Simulation summary

With MS1, we obtain for Mg7ReC12 (Cm) (far pair) (remark: doubtful: it includes the strain energy of another functional's geometry) an interaction energy of the pair (negative for attraction) of -2.103 eV. With r2SCAN meta-GGA, we obtain for Mg2Ac4Ni2O11N (P4/mmm) (middle pair) (remark: doubtful: the reference from which the result counts may be unsound) an interaction energy of the pair (negative for attraction) of 0.020 eV.